ordered In$_{0.5}$Ga$_{0.5}$N in P$\bar{4}$m2
functional: N12
energy relative to the composition-weighted average of GaN and InN in their F$\bar{4}$3m forms: 50.53 meV/atom